Calculated properties

orthorhombic stannous sulfide (SnS) (space group Cmc21, #36), biaxially strained by -3% in the (001) plane; r2SCAN+rVV10; energy relative to the unstrained cell 8.978 meV/atom; mean in-plane stress, positive in tension -1.982 GPa
orthorhombic ordered In0.8Ga0.2As (space group Imm2, #44), -3% strain applied along the [100] axis; vdW-DF2; energy relative to the unstrained cell 5.574 meV/atom; uniaxial stress, positive in tension -1.922 GPa
Sc8Zr2ZnHg (space group I4/mmm), -1% uniaxial strain along [110]; PET-OMAD-S (machine-learned potential); energy relative to the unstrained cell 0.463 meV/atom; uniaxial stress, positive in tension -0.661 GPa
trigonal RbPtO6Cl (space group P312, #149), +1% strain applied along the [0001] axis; SevenNet-0 (machine-learned potential); energy relative to the unstrained cell 0.274 meV/atom; uniaxial stress, positive in tension 0.583 GPa
tetragonal intermetallic CaYPt2 (space group P4/mmm, #123), -0.75% strain applied along the [001] axis; PET-OMat-S (machine-learned potential); energy relative to the unstrained cell 0.290 meV/atom; uniaxial stress, positive in tension -0.563 GPa
alpha-quartz germanium(IV) oxide (space group P3121, #152), biaxially strained by +3% in the (0001) plane; PET-OMAD-S (machine-learned potential); energy relative to the unstrained cell 4.796 meV/atom; mean in-plane stress, positive in tension 1.801 GPa
SrCa4O5 (space group C2/m), +0.8% biaxial strain in the (001) plane; DFT (PBEsol); energy relative to the unstrained cell 1.293 meV/atom; mean in-plane stress, positive in tension 1.797 GPa
tetragonal In4As2PSb (space group I-4, #82), biaxially strained by +2% in the (001) plane; PBEsol+D3; energy relative to the unstrained cell 4.241 meV/atom; mean in-plane stress, positive in tension 1.315 GPa